According to RPBE ΔSCF on r²SCAN+rVV10 geometries, an S atom (in OS; bonded to O, and to 2 Ru of the surface) of reacted SOCl2 (split into OS (on Ru) and 2 × Cl (on Ru)) on (2×2)-O/Ru(0001) (0.25 ML, hcp hollow) (areal coverage of 0.99 per square nanometer) (remark: not checked against measurements; other products may be lower) has a core-level S 2p3/2 binding-energy shift (relative to S bonded to O and 2 Cl in gaseous SOCl2, after adding the adsorbate-free surface's work function) of -6.13 eV.

According to HSE06 ΔSCF on r²SCAN+rVV10 geometries, an S atom (bonded to H and C, and to Si of the surface) of intact adsorbed PhSH on dehydrated amorphous SiO2 surface exposing strained silicon atoms and bearing 1.4 free OH groups per square nanometer (areal coverage of 0.69 per square nanometer) (remark: not checked against measurements; one small patch, and a learned potential made the glass; the surface is metastable, as it has a lower form) has a core-level S 2p3/2 binding-energy shift (relative to S bonded to H and C in gaseous PhSH) of 1.54 eV.

At the PBEsol ΔSCF on r²SCAN+rVV10 geometries level, an S atom (bonded to 2 O, and to 2 Ru of the surface) of intact adsorbed SO2 on clean RuAl(110) (areal coverage of 1.00 per square nanometer) (remark: not checked against measurements) shows a core-level S 2p3/2 binding-energy shift (relative to S bonded to 2 O in gaseous SO2, after adding the adsorbate-free surface's work function) of -4.83 eV.

At the r²SCAN ΔSCF on r²SCAN+rVV10 geometries level, an S atom (in C4H9S; bonded to C, and to 3 Rh of the surface) of reacted BuSH (split into C4H9S (on Rh) and H (on Rh)) on clean Rh(111) surface (areal coverage of 1.01 per square nanometer) (remark: not checked against measurements; other products may be lower) shows a core-level S 2p3/2 binding-energy shift (relative to S bonded to H and C in gaseous BuSH, after adding the adsorbate-free surface's work function) of -1.08 eV, an initial-state part of the S 2p3/2 shift (relative to S bonded to H and C in gaseous BuSH, after adding the adsorbate-free surface's work function) of 2.79 eV and a final-state (screening) part of the S 2p3/2 shift (relative to S bonded to H and C in gaseous BuSH, after adding the adsorbate-free surface's work function) of -3.87 eV.

At the RPBE ΔSCF on r²SCAN+rVV10 geometries level, an S atom (bonded to H and C, and to 2 Mo of the surface) of intact adsorbed BuSH on clean Mo(110) surface (areal coverage of 0.89 per square nanometer) (remark: not checked against measurements; at best metastable, as a reacted form is lower) shows a core-level S 2p3/2 binding-energy shift (relative to S bonded to H and C in gaseous BuSH, after adding the adsorbate-free surface's work function) of -0.59 eV.

According to r²SCAN ΔSCF on r²SCAN+rVV10 geometries, an S atom (in CH3S; bonded to C, and to Si of the surface) of reacted MeSH (split into CH3S (on Si) and H (on Si)) on bare Si(100) p(2×2) surface with tilted dimers (areal coverage of 0.85 per square nanometer) (remark: not checked against measurements; other products may be lower) has a core-level S 2p3/2 binding-energy shift (relative to S bonded to H and C in gaseous MeSH) of -2.18 eV, an initial-state part of the S 2p3/2 shift (relative to S bonded to H and C in gaseous MeSH) of 0.55 eV and a final-state (screening) part of the S 2p3/2 shift (relative to S bonded to H and C in gaseous MeSH) of -2.73 eV.

According to RPBE ΔSCF on r²SCAN+rVV10 geometries, an S atom (in OS; bonded to O, and to 2 Cu of the surface) of reacted SOCl2 (split into OS (on Cu) and 2 × Cl (on Cu)) on clean Cu(111) surface (areal coverage of 1.14 per square nanometer) (remark: not checked against measurements; other products may be lower) has a core-level S 2p3/2 binding-energy shift (relative to S bonded to O and 2 Cl in gaseous SOCl2, after adding the adsorbate-free surface's work function) of -7.18 eV.